DFT results

Compound & Space group & System & measured & Functional & Remark & Result \\
\hline
tetragonal BaNi2As2 & I4/mmm & - & - & HSE & doubtful: it includes the strain energy of another functional's geometry & formation energy -0.71 eV per atom \\
cubic perovskite TiMgO3 & - & - & TiMgO3 (geikielite (hexagonal), R-3): refractive index = 2.19 (mean index) & r2SCAN+D3(BJ) & - & mean electronic relative permittivity 5.539; long-wavelength refractive index (mean over directions) 2.353; birefringence (extraordinary less ordinary index) 0.000 \\
TaBa2RbO5 & Immm, orthorhombic & biaxially strained by +1.6% in the (010) plane & - & r2SCANh & - & calculated smallest direct gap 4.427 eV \\
Na2CdZn3AlGaS8 & P1 & on the lattice of Ag2CdZn3AlGaS8 & - & GGA-PBEsol & without LO-TO splitting & highest zone-center phonon frequency 465 cm⁻¹ \\
ilmenite-type TiZnO3 & - & uniaxial strain ε = +2.25% along [0001] & - & MS-B86bl & - & energy relative to the unstrained cell 3.920 meV/atom; uniaxial stress, positive in tension 4.982 GPa \\
Cd2Pb2S3Te & Cm, monoclinic & - & - & GGA-PBEsol & doubtful & mean electronic relative permittivity 14.82; long-wavelength refractive index (mean over directions) 3.850 \\
Ni4Sr2Si3Ge & Amm2, orthorhombic & - & - & GGA-PBEsol & - & volume 16.4 Å³ per atom \\
ZnAg2La & R-3m, rhombohedral & - & - & MACE-MPA-0 (machine-learned potential) & - & volume 23.0 Å³ per atom \\